Calculated properties

optB88-vdW//r²SCAN+rVV10 predicts that the reaction O-H* + Hf(OtBu)4 → O-Hf(OtBu)3* + tBuOH (Hf(OtBu)4 = tetrakis(tert-butoxo)hafnium) at a full inhibitor layer of trimethoxy(propyl)silane (bound by Si(nPr)(OMe)3 + H* → SiC5H13O2* + CH4O; 2.8 per nm²) on non-crystalline SiO₂ with 4.1 surface OH groups per square nanometer (A = 1.45 nm² per cell) (remark: not checked against measurements; from a constrained structure, not a true saddle; one patch of a glass that a learned potential made; the slab has a lower form) has a transition-state energy (relative to the separated reactants) of 3.52 eV and an activation barrier (from the adsorbed state) of 4.78 eV.